Simulation summary

clean Mo(110) surface, MoO2Cl2 adsorbed on a full inhibitor layer of phenylphosphonic acid (bound by PhPO3H2 → PC6H6O3* + ½ H2; 2.0 per nm²), surface cell area 1.54 nm² | r²SCAN+rVV10 (remark: not checked against measurements) | molecular E<sub>ads</sub>, negative for exothermic adsorption -2.62 eV
clean W(110) surface, tetrakis(dimethylamido)molybdenum adsorbed on a full inhibitor layer of butanethiol (bound by BuSH → C4H9S* + ½ H2; 6.1 per nm²), less one molecule per cell,, surface cell area 1.48 nm² | optB88-vdW//r²SCAN+rVV10 (remark: not checked against measurements; the reference layer relaxed to a lower form) | molecular E<sub>ads</sub>, negative for exothermic adsorption -0.79 eV
clean Ir(111) surface, tetrakis(dimethylamido)hafnium adsorbed on a full inhibitor layer of aniline (bound by aniline → aniline*; 1.3 per nm²), less one molecule per cell,, surface cell area 1.59 nm² | optB88-vdW//r²SCAN+rVV10 (remark: not checked against measurements) | molecular E<sub>ads</sub>, negative for exothermic adsorption -2.50 eV
clean Ru(10-10) surface, HfCl4 adsorbed on a full inhibitor layer of aniline (bound by aniline → C6H6N* + ½ H2; 3.3 per nm²), surface cell area 0.92 nm² | rev-vdW-DF2//r²SCAN+rVV10 (remark: not checked against measurements; its electronic state is in doubt; r2SCAN+rVV10's magnetism here may be an artefact) | molecular E<sub>ads</sub>, negative for exothermic adsorption -0.65 eV